(101)-oriented monoclinic Fe2AsP surface (space group #11) | PBEsol | surface energy 1.6 J/m2
(001)-oriented orthorhombic ZrScMnS4 surface (space group #74) | r2SCAN | surface energy 0.7 J/m2
(0001)-oriented hexagonal Zr5C4Sb surface (space group #194), alternative termination | r2SCAN | surface energy 1.5 J/m2
Mn2Fe5GaN8 (space group I-4m2), (301) surface | r2SCAN | surface energy 1.5 J/m2
(0001)-oriented rhombohedral NbMgO3 surface (space group #161) | r2SCAN | surface energy 1.1 J/m2
P3N5 (space group P21/c), (100) surface | r2SCAN | surface energy 0.7 J/m2
(10-12)-oriented hexagonal Ir3Fe surface (space group #194) | r2SCAN | surface energy 2.6 J/m2
(10-11)-oriented trigonal CdSrCs2I6 surface (space group #164) | r²SCAN+rVV10 | surface energy 0.2 J/m2
(001)-oriented triclinic Sn5OsRu8ReTa3Lu2 surface (space group #1) | r2SCAN | surface energy 2.3 J/m2
(111)-oriented cubic Ga2CoMn3Ti2 surface (space group #224) | r2SCAN | surface energy 2.0 J/m2
(100)-oriented tetragonal Pt2PdMn surface (space group #123) | r2SCAN | surface energy 2.0 J/m2
(110)-oriented cubic Co16Ti6Si7 surface (space group #225) | r2SCAN | surface energy 2.4 J/m2
(100)-oriented orthorhombic AlIrMn6 surface (space group #38) | r2SCAN | surface energy 1.7 J/m2
(116)-oriented tetragonal SnMn2YSi surface (space group #107) | r2SCAN | surface energy 1.1 J/m2
(101)-oriented orthorhombic Ti2P surface (space group #62) | r2SCAN | surface energy 2.0 J/m2
Ta2NbCo9 (space group R-3m), (0001) surface | r2SCAN | surface energy 2.5 J/m2
CrRu4Ga3 (space group I4/mmm), (114) surface | PBEsol | surface energy 2.2 J/m2
(141)-oriented orthorhombic AlFe2Mn2B4 surface (space group #71) | r2SCAN | surface energy 2.3 J/m2
RbTiTe2 (space group C2/m), (100) surface | r2SCAN | surface energy 0.1 J/m2
(131)-oriented orthorhombic AlFeMn2Ti2 surface (space group #63) | r2SCAN | surface energy 2.1 J/m2
(0001)-oriented trigonal Al2Cr3Ge surface (space group #164) | r2SCAN | surface energy 1.2 J/m2
(0001)-oriented rhombohedral AgZr2B3 surface (space group #160) | r2SCAN | surface energy 0.8 J/m2
(102)-oriented orthorhombic SnHgCa surface (space group #62) | r²SCAN+rVV10 | surface energy 0.8 J/m2
(221)-oriented cubic InVRh2 surface (space group #225) | r2SCAN | surface energy 1.7 J/m2
(100)-oriented tetragonal Mg2LaH7 surface (space group #92) | r2SCAN | surface energy 0.6 J/m2
Zr2Ti6CrMn6Fe9 (space group R-3m), (11-20) surface | r2SCAN | surface energy 2.3 J/m2
(0001)-oriented hexagonal NbKSe2 surface (space group #194), alternative termination | r2SCAN (remark: may be polar) | surface energy 1.0 J/m2
LiCa2NiN2 (space group P42/mnm), (101) surface | r2SCAN | surface energy 1.1 J/m2
marcasite FeTe2 (space group Pnnm), (010) surface, no spin | r2SCAN | surface energy 0.9 J/m2
(112)-oriented tetragonal CuSrN surface (space group #131) | r2SCAN | surface energy 1.0 J/m2
(2-1-16)-oriented rhombohedral VCr2MnTe6 surface (space group #148) | r2SCAN | surface energy 0.4 J/m2
(211)-oriented orthorhombic B5O3N3 surface (space group #40) | r2SCAN | surface energy 1.8 J/m2